| compound | space group | system | theory | theoretical minimum direct energy gap [eV] | lab value |
|---|---|---|---|---|---|
| rock-salt SnSe | Fm-3m | (001) surface, 12.0 Å film | r²SCAN | 0.916 | bulk SnSe (orthorhombic, Pnma): smallest direct gap = 1.2 eV (300 K) |